DFT results

| Formula | Space group | System | Theory | Remark | Result |
|---|---|---|---|---|---|
| cubic Mo₃Al intermetallic | Pm3̄n, no. 223 | fluorine interstitial, most favorable position, F surrounded by 1 Al and 3 Mo atoms, supplied by HF decomposition with H₂ evolution | r2SCAN meta-GGA | not checked against measurements | heat of solution without zero-point correction 3.89 eV; ZPE-corrected solution energy 3.86 eV |
| C dangling bond (backed by three Si, a C adatom over a second-layer C) with N in place of the C near the interface of SiO2 on the polar faces of 4H-SiC | - | 0.4 Å into a-SiO₂ from interface 1, SiO₂/4H-SiC(0001) (Si face) | TASK | one site in one model; includes a wider rearrangement of the stack; the same calculation in HSE06 missed its lab check | +1/0 trap level above the valence band edge of 4H-SiC 0.99 eV; 0/-1 trap level above the valence band edge of 4H-SiC 1.76 eV |
| amorphous WO3 with 4.1 OH per nm² (a model of tungsten's native oxide), carrying the product of Mo(CO)6 → Mo(CO)5* + CO | - | reaction Mo(CO)5* + H2 → Mo(CO)5(H2) (which leaves the surface), lateral cell area 1.46 nm², under 10 Pa of gas | transition-state theory on r2SCAN+rVV10 | not checked against measurements; one patch of a glass that a learned potential made; the precursor's own reaction is doubtful | kB T² d ln k/dT for the reaction from the adsorbed state at 250 °C 0.58 eV; log₁₀ of the Arrhenius prefactor for the surface reaction starting from the adsorbed state, in s⁻¹, at 250 °C 11.7; log10 of the rate constant from the adsorbed state in s⁻¹ at 250 °C 6.1; log10(k_rev/s⁻¹) at 250 °C 9.2; log10 of the reaction probability per surface collision at 250 °C -6.6 |
| α-cristobalite SiO₂(101) surface with a single-silanol density of 4.9 nm⁻² | - | reaction O-GaEt2* → O-GaHEt* + CH2=CH2 (β-hydride elimination; following O-H* + GaEt3 → O-GaEt2* + C2H6; the grafted Ga is bonded to one O and one OH of the surface), 1.63 nm² slab cell | transition-state theory on ωB97M-V//r2SCAN+rVV10 | not checked against measurements | log k (base 10, s⁻¹), 100 °C -15.1; log k (base 10, s⁻¹), 200 °C -9.1; log k (base 10, s⁻¹), 300 °C -5.2; log k (base 10, s⁻¹), 400 °C -2.4 |
| gas-phase dissociative electron attachment e⁻ + HNsBu2 → CH3CH2CHNHCH(CH3)CH2CH3⁻ + CH3 | - | parent molecule: di-sec-butylamine | r2SCAN-D4//ωB97X-D3(BJ) | not checked against measurements | reaction threshold energy from thermochemistry at 0 K 3.39 eV |
| interstitial of In within the atomic layer of free-standing single-layer InSe | - | - | rev-vdW-DF2 | the same atoms are lower as another defect; not checked against measurements | binding energy of the free neutral atom to the sheet (positive if bound) 0.09 eV |
| shorted FeCAP made of (111)-oriented Pca21 Hf₀.₅Zr₀.₅O₂ and Ru(0001) electrodes | - | 6 cation planes thick, ordered alloy, hcp Ru strained to fit the film, abrupt single-domain model, polarization counted from cubic fluorite, polarized from bottom to top, with one O vacancy in the outermost layer at the bottom interface, one per 45 Å², neutral cell | PBEsol on r2SCAN+rVV10 geometries | not checked against measurements | E_f(vacancy) (vs. O₂ at 0 K, uncorrected) 3.50 eV |
| glassy Ga₂O₃ | - | one H2 molecule | rev-vdW-DF2 on r2SCAN+rVV10 geometries | not checked against measurements; a learned potential made the glass; for the intact gas, which may also react with the glass | 5-cell median of the bottleneck energy on the easiest permeation path through the glass, relative to the permeant in vacuum 1.83 eV |
| Ga-Zn-O in the amorphous phase (Ga:Zn at. ratio 1:1) | - | O atom (bonded to 4 Zn; 2.87 Å from the defect) at an O vacancy holding two H (charge 0; as two H on metals; the missing O was bonded to 2 Ga and 2 Zn; nearest metals Ga at 1.9 Å, Zn at 2.3 Å, Zn at 2.7 Å, Zn at 3.0 Å and Ga at 3.0 Å) | r2SCAN meta-GGA | such values missed their lab check; a learned potential made the glass; the sign means little, as η is near 1 | ¹⁷O QCC (C_Q) 1.33 MHz; quadrupole asymmetry parameter η 0.97 |
| a-InGaZnO₄ obtained at a quenching rate of 270 K ps⁻¹ | - | O atom (bonded to 2 Ga and 2 Zn; 2.64 Å from the defect) at an O vacancy (charge 0; the missing O was bonded to 1 In, 1 Ga and 2 Zn; nearest metals In at 1.6 Å, Zn at 1.8 Å, Ga at 2.3 Å, Zn at 2.8 Å and Ga at 3.4 Å) | r2SCAN meta-GGA | not checked against measurements; a learned potential made the glass; with the core hole its sign may differ | initial-state O 1s binding energy relative to the average for oxygen in the defect-free film 1.12 eV; O 1s binding energy shift in the initial-state approximation, relative to the same atom without the defect 0.26 eV |
| Ru(0001), with a quarter layer of O in hcp hollows (2×2) | - | reaction aniline → C6H6N* + H* (by C-H scission, on the surface's metal atoms), 1.01 nm² cell | RPBE//r2SCAN+rVV10 | not checked against measurements | reaction energy from the separated reactants to the adsorbed products, with the surface annealed 0.44 eV |
| reaction cod* + O* → cyclo[CCH2CH2CHCHCH2CH2CH]* + OH* on Ir(111) | - | cod: 1,5-cyclooctadiene | optB88-vdW//rev-vdW-DF2 | not checked against measurements | ΔE of reaction with adsorbates at infinite separation -0.10 eV |
| gaseous Ir(Me-amd)(CO)⁺ | - | doublet, cation of: carbonyl(N,N'-dimethylacetamidinato)iridium | ωB97X-D3(BJ) | - | ZPVE 3.849 eV |
| amorphous In-Zn oxide (In:Zn = 2:1) | - | In atom (bonded to 6 O; 2.68 Å from the defect) at an O vacancy holding two H (charge +2; as one H on metal and a hydroxyl; the missing O was bonded to 2 In and 2 Zn; nearest metals In at 2.0 Å, Zn at 2.1 Å, In at 2.7 Å, Zn at 3.3 Å and Zn at 3.4 Å) | LAK on r2SCAN geometries | such values missed their lab check, which had only other elements; a learned potential made the glass | ¹¹⁵In nuclear quadrupole coupling constant (C_Q) -130 MHz |
| AlN(0001) with three NH₂ and one NH₃ per four outermost Al atoms, one on each | - | surface Al atom (bonded to 4 N; 1.8 Å below the surface's top heavy atom; one of 12 alike) | r2SCAN ΔSCF on r2SCAN+rVV10 geometries | its lab check passed, but had no case like this; the slab has an unscreened polarization field; its calibration, in a metal, may not carry over | Al 2p3/2 XPS binding energy on the vacuum scale with single-line experimental calibration 77.08 eV |
| anatase (titanium dioxide) | - | substitutional magnesium impurity at the titanium site, charge 0, atom: Ti with 6 O at 1.78 to 2.03 Å, 3.2 Å from the defect | PBEsol ΔSCF on r2SCAN geometries | such values missed their lab check, which had only other elements; metastable, as the same atoms form a lower defect | binding-energy shift of the Ti 2p photoemission peak from its position in the defect-free material -0.26 eV |